Simulation summary

crystal, symmetry, system, method, remark, result
Hf0.5Zr0.5O2 in the monoclinic P21/c phase with cation-site fractions of 6.25% La and 6.25% Gd and a compensating O-site vacancy fraction of 3.12%, -, "zero external stress, random alloy modelled by one Hf14Zr14La2Gd2O62 SQS", DFT-r2SCAN, not checked against measurements; 4f levels left out, calculated energy band gap (counting any defect levels) 3.97 eV
an O vacancy near the interface of SiO2 on Si0.5Ge0.5(001) strained to Si, -, "5.7 Å into the amorphous SiO2 from interface 1, total charge 0, reaction: Si-Si + a free H atom → Si• + H-Si, or a bridge of H", RPBE, one path at one site in one model; the start is hardly a minimum; not checked against measurements, initial-state energy relative to the neutral site and a free H atom 0.12 eV
encounter complex in the gas-phase protolytic reaction of Ta(CH3)3Cl2 with CH3CH2OH yielding Ta(CH3CH2O)(CH3)3Cl and HCl, -, spin-zero state, ωB97M-V//ωB97X-D3(BJ), not checked against measurements, enthalpy relative to the separated reactants at 298 K -37.6 kJ/mol
amorphous GaZnO_x (Ga/Zn = 1/2), -, "Zn atom (bonded to 4 O at 1.94 to 1.97 Å), pristine, quenched model 5", LAK on r2SCAN geometries, such values missed their lab check; a learned potential made the glass, ⁶⁷Zn quadrupole coupling C_Q (eQV_zz/h) -19.6 MHz
reconstructed clean m-ZrO2(001) surface, -, "recoil ejection of O from the surface, primary knock-on atom O in the topmost position, 2 O–Zr bonds to the slab, directed along the normal toward vacuum, 1.07 nm² cell, 0 K", PBEsol on r2SCAN geometries, not checked against measurements, energy to remove a neutral O atom to infinity without relaxation 9.79 eV
rutile TiO2, P42/mnm, "substitutional Ag impurity at the Ti site, charge 0, spin 1/2, about D2h symmetry, nucleus: O with 2 Ti at 1.89 to 1.90 Å and 1 Ag at 2.09 Å, 2.09 Å from the atom with the most spin, mean of 2 alike", r2SCAN on HSE06 geometries, this charge is never the stable one, e²qQ/h for ¹⁷O -4.75 MHz; spin-up minus spin-down electron count in the atom's Voronoi cell 0.165 electrons
cyclo[CCH2CH2CCHCH2CHCH] adsorbed on Ir(100), -, -, RPBE//rev-vdW-DF2, the same calculation in rev-vdW-DF2 missed its lab check, formation energy w.r.t. CH4(g) + H2(g) 9.27 eV
reaction Hf(NH2)Cp2Cl* → HfCp2(NH)Cl* + H* on Hf/N-terminated HfN(100), -, -, harmonic transition-state theory on r2SCAN+rVV10//rev-vdW-DF2, the same calculation in rev-vdW-DF2 missed its lab check on barriers, base-10 logarithm of the forward reaction rate constant in s⁻¹ at 200 °C -2.4; base-10 logarithm of the forward reaction rate constant in s⁻¹ at 300 °C 0.3; base-10 logarithm of the forward reaction rate constant in s⁻¹ at 400 °C 2.2; base-10 logarithm of the per-site reverse rate constant in s⁻¹ at 300 °C and unit coverages -2.2
"hydroxylated monoclinic HfO2(-111) slab carrying 2.3 terminal OH groups, 2.3 bridging OH groups and 2.3 H2O molecules per square nanometer of surface", -, "surface Hf atom (bonded to 6 O, and to O of the adsorbate; 2.0 Å below the adsorbate-free surface's top heavy atom) beside intact adsorbed Mo(CO)6, areal coverage of 0.76 per square nanometer", r2SCAN ΔSCF on r2SCAN+rVV10 geometries, "its lab check passed, but had no case like this; less sure for a transition metal in a compound", Hf 4f7/2 chemical shift referenced to the substrate's own Hf 4f7/2 line 0.31 eV; Hf 4f7/2 BE shift from the substrate line (initial-state part only) 0.22 eV; Hf 4f7/2 final-state shift vs. the substrate line 0.09 eV
the first intermediate in the aqueous cleavage of the Si-N bond of Si(CH3)(OH)2-NHSiH3 (a cluster model of SiCN) by water (helped by NH3), -, "3 further explicit waters, etchant at 1 mol/L, associative path; at this point: adduct", B3LYP-D4/C-PCM, -, Si-N bond distance (bond to the leaving group) 1.772 Å
clean Ni(111), -, "etch step HF(g) → F (on 3 Ni) + H (on 3 Ni) (HF breaking its H-F bond), surface area of 0.83 nm² per cell", RPBE//r2SCAN+rVV10, not checked against measurements, binding energy of the reactant on the surface before reaction (negative if bound) 0.13 eV; product energy with respect to the separated reactants -0.14 eV
diamond (C), -, "substitutional Pd, charge 0, spin 1, about C3v symmetry, nucleus: Pd with 7 C at 1.85 to 2.50 Å, part of the defect and with the most spin", PBEsol on HSE06 geometries, "transition-metal guests' couplings missed their lab check; the orbital term is left out, and may be large", anisotropic hyperfine parameter b for ¹⁰⁵Pd (A∥ = a + 2b) 26.7 MHz